First-principles data

RPBE gives DB_In (back bonds to 2 As + 1 O) near the HfO2/InAs interface on the In-terminated (001) face of InAs (0.3 Å into the InAs from interface 1, the upper cation-terminated (001) face of InAs against HfO2, total charge 0, reaction: among the atoms of In• + HF, a step that breaks As-In and F-H and forms As-H) (remark: one path at one site in one model; a more direct path may be much lower; not checked against measurements) an energy of the transition state with respect to the neutral dangling bond plus free HF of 1.01 eV.